Crystal  System  Functional  Remark  Result
Mo at the Σ3 (111)[1-10] STGB in bcc W  solute in place of W, solute density per area 5.75 nm⁻²  PBEsol + Landauer transport  the same calculation in r2SCAN missed its lab check on pure metals' clean boundaries; may not be converged  specific resistance added to the clean boundary's 0 fΩ m²; specific resistance 1.41 fΩ m²; mean electron reflection probability 56.8 %; Landauer conductance per area 0.4020 ×10¹⁵ S/m²
interstitial carbon at the asymmetric 35.4° Σ27 grain boundary (1 -4 1)/(-11 -4 5) in face-centred cubic iridium  stability rank 1 (of 148 sites, from the most stable down) by ML interatomic potential, 1.06 solute atoms per nm² of area  LAK + Landauer transport  the same calculation in r2SCAN missed its lab check on pure metals' clean boundaries  specific resistance added to the clean boundary's 0.031 fΩ m²; specific resistance 0.680 fΩ m²; mean electron reflection probability (incident from the (1 -4 1) grain) 58.1 %; mean electron reflection probability (incident from the (-11 -4 5) grain) 57.3 %; Landauer conductance per area 0.8476 ×10¹⁵ S/m²